PBEsol ΔSCF on r2SCAN+rVV10 geometries predicts that a C atom (in C2H7O3Si; bonded to 3 H and O; one of 2 alike) of the adsorbed product of the step O-Si(OMe)3* + H2O → O-Si(OH)(OMe)2* + MeOH (earlier: Si(OMe)4 binds at O-H and loses OMe as MeOH) on a-SiO2 with OH coverage of 4.1 nm⁻² (0.69 nm⁻² coverage) (remark: its lab check passed, but had no case like this; one small patch, and a learned potential made the glass; the surface is metastable, as it has a lower form; the product may have lower forms) has a C 1s BE (vs. E_vac of the adsorbate-free surface, one-point calibration to experiment) of 292.08 eV.
r2SCAN ΔSCF on r2SCAN+rVV10 geometries predicts that a C atom (bonded to 3 H and C) of intact adsorbed EtOH on HfO2(-111) (monoclinic, hydroxylated, 2.3 terminal OH + 2.3 bridging OH + 2.3 H2O per nm²) (0.76 nm⁻² coverage) (remark: its lab check passed, but had no case like this) has a C 1s BE (vs. E_vac of the adsorbate-free surface, one-point calibration to experiment) of 290.64 eV.